Calculated properties

Calculations on a Ga atom (bonded to 4 O at 1.80 to 1.91 Å) (the lower in coupling of 2 such) in a-InGaZnO4 (cooling rate 270 K/ps) (defect-free, quenched sample 1) with HSE06 on r2SCAN geometries (remark: such values missed their lab check; a learned potential made the glass; the sign means little, as η is near 1) yield a ⁷¹Ga C_Q of -18.4 MHz.
Calculations on gaseous VOBr2⁺ (singlet, cation of: dibromooxovanadium) with ωB97X-D3(BJ) yield a charge on the V atom from Hirshfeld population analysis (HPA) of 0.76 e, a charge on the O atom from Hirshfeld population analysis (HPA) of -0.12 e and a q_Hirshfeld per Br atom of 0.18 e.
With transition-state theory on optB88-vdW//r2SCAN+rVV10, we obtain for MoCl5 adsorbed on a full inhibitor layer of 2,2,6,6-tetramethyl-3,5-heptanedione (enol) (bound by Hthd + NH2* → C11H19O2* + NH3; 1.7 per nm²), less one molecule per cell, on amorphous Si3N4 with 4.3 NH2 and 4.3 NH per nm² (1.16 nm² cell, gas at 10 Pa) (remark: not checked against measurements; one patch of a glass that a learned potential made; the adsorbed precursor is ionized, so this holds only at about one per cell; the reference layer relaxed to a lower form; the slab has a lower form; with estimated vibrations) a lg θeq for molecular adsorption at 400 °C, with no reactions considered of -3.6.
With rev-vdW-DF2, we obtain for CHC overlayer on Al3Sc(111) with both Al and Sc exposed (1.16 nm² cell) (remark: lies above a mixture of thinner and denser layers in rev-vdW-DF2) a work function Φ at 3.4 nm⁻² of 3.96 eV.
Calculations on halite-type AlN with boron replacing 16.7% of the host cations (stress-free, one quasi-random Al40B8N48 cell) with r2SCAN+rVV10 (remark: this method missed its lab check) yield an energy relative to the wurtzite phase of 406.4 meV per formula unit.
With HSE06, we obtain for O vacancy near the amorphous SiO2/amorphous InGaZnO4 interface (model 2) (5.7 Å into the amorphous SiO2 from interface 1, at a site bonded to 2 Si) (remark: one site in one model; one charge is only metastable; this method missed its lab check; includes rebonding) a mass-weighted structural difference between the equilibrium geometries in charge states +2 and +1 of 21.4 amu^½ Å.
Calculations on a Ga dangling bond (backed by two As and one O) with Si in place of the Ga near the interface of Al2O3 on cation-terminated In0.5Ga0.5As(001) (0.4 Å into the In0.5Ga0.5As from interface 1, the upper cation-terminated (001) face of In0.5Ga0.5As against Al2O3) with r2SCAN (remark: one site in one model; the defect moves or rebonds away from this site; not checked against measurements) yield a passivation reaction energy (negative if exothermic) exchanging atoms with Si and α-Ga (Fermi level at mid-gap of In0.5Ga0.5As) of 0.72 eV.
Calculations on gaseous Cr(CO)4⁻ (doublet, anion of: tetracarbonylchromium) with ωB97X-D3(BJ) yield a charge on the Cr atom from Hirshfeld population analysis (HPA) of 0.14 e, a Hirshfeld q_min(CO ligand) of -0.29 e, a most positive Hirshfeld charge on a single CO ligand of -0.28 e, a Hirshfeld atomic spin population of chromium of 0.53, a minimum Hirshfeld spin population on a single CO ligand of -0.04 and a highest Hirshfeld spin population among the CO ligands of 0.25.